DFT results

* orthorhombic W2MoSi6 (Fmmm), neutral W monovacancy, 27-atom cell: BLYP electronic DOS in a window of about ±0.4 eV centered on the Fermi energy 0.164 states/eV per atom
* monoclinic NbTi3O8 (P2/m), neutral O monovacancy (site 1 of 4), 24-atom cell: DFT-PBE (remark: doubtful) electronic DOS in a window of about ±0.4 eV centered on the Fermi energy 0.262 states/eV per atom
* cubic LuAu2In (Fm-3m): LDA (VWN)+SOC electronic DOS in a window of about ±0.4 eV centered on the Fermi energy 0.378 states/eV per atom
* FeB-type TiSi (Pnma), Sc substituting for Ti, 25% Sc: DFT-PBE electronic DOS in a window of about ±0.4 eV centered on the Fermi energy 0.506 states/eV per atom